| Crystal | Symmetry | System | Functional | Remark | Overall reaction energy, normalized per atom removed [eV] |
|---|---|---|---|---|---|
| fluorinated α-Al2O3(0001), with 15.3 F per nm² | - | reaction Al* + 3 F* + PMe3(g) → Al vacancy + AlF3(PMe3)(g) at a top Al atom (originally bonded to 3 O and 3 F), 1.37 nm² cell | rev-vdW-DF2//r²SCAN+rVV10 | not checked against measurements | 2.50 |
| AlF₃ bulk | R-3c | etch reaction AlF3(s) + HCOOH(g) → AlF2(HCOO)(g) + HF(g) | rev-vdW-DF2//r²SCAN+rVV10 | only r2SCAN+rVV10 has a lab check's verdict | 2.57 |